- trigonal TaNb2SiC4 (P3m1): PBEsol elastic stiffness coefficient c33 367.1 GPa, elastic stiffness coefficient c44 45.72 GPa, isotropic Poisson ratio (VRH) 0.348, polycrystalline longitudinal sound velocity 6.530 km s⁻¹, polycrystalline shear wave velocity 3.150 km s⁻¹, Debye temperature from elastic wave velocities 448.4 K
- tetragonal HfCd (P4/nmm): PBEsol elastic stiffness coefficient c33 106.1 GPa, elastic stiffness coefficient c44 61.29 GPa, isotropic Poisson ratio (VRH) 0.330, polycrystalline longitudinal sound velocity 3.505 km s⁻¹, polycrystalline shear wave velocity 1.767 km s⁻¹, Debye temperature from elastic wave velocities 215.2 K